Compound  Case  Functional  Remark  Result
wurtzite beryllia  interstitial H (Hᵢ), charge +1, no free-carrier scattering, 1e20 defects/cm³  PBEsol (partly with r2SCAN force constants) + T-matrix and Boltzmann transport  the same calculation in r2SCAN missed its lab check on dopants that give free carriers; the defect's scattering is probably a little low; rough, as an atom is too loosely held to be harmonic  average inverse phonon lifetime due to defects at 3 THz 200 ns⁻¹; average inverse phonon lifetime due to defects at 4 THz 370 ns⁻¹; average inverse phonon lifetime due to defects at 6 THz 58 ns⁻¹; average inverse phonon lifetime due to defects at 8 THz 40 ns⁻¹; average inverse phonon lifetime due to defects at 12 THz 84 ns⁻¹; average inverse phonon lifetime due to defects at 16 THz 130 ns⁻¹
zinc-blende silicon carbide  Au-for-C substitution (Au_C), charge +3, no free-carrier scattering, 1e20 defects/cm³  HSE06 (partly with r2SCAN force constants) + T-matrix and Boltzmann transport  the same calculation in r2SCAN missed its lab check on dopants that give free carriers; the defect's scattering is probably a little low; from a small supercell, whose images affect the defect strongly  average inverse phonon lifetime due to defects at 2 THz 150 ns⁻¹; average inverse phonon lifetime due to defects at 3 THz 35 ns⁻¹; average inverse phonon lifetime due to defects at 4 THz 19 ns⁻¹; average inverse phonon lifetime due to defects at 6 THz 37 ns⁻¹; average inverse phonon lifetime due to defects at 8 THz 120 ns⁻¹; average inverse phonon lifetime due to defects at 12 THz 140 ns⁻¹